{"compound": "tetragonal AlGeTa4", "space_group": "I422", "system": "neutral Ta_Ge, 24-atom cell, from the pure elements", "method": "PET-MAD-S 1.6 (machine-learned potential)", "formation energy [eV]": 3.63}